Computed values

TiHfPbSrO6 (space group I-4, tetragonal) / MACE-MPA-0 (machine-learned potential) (remark: doubtful: the cell and its end members may not have kept one structure) / E_mix (ref. Sr2HfTiO6 and Pb2HfTiO6, both I4/m): -6.777 meV/atom